First-principles data

monoclinic C$_{4}$H$_{9}$AsO$_{4}$S [Pc]; r²SCAN+D3(BJ) (remark: doubtful); mean electron mass 3.00 electron masses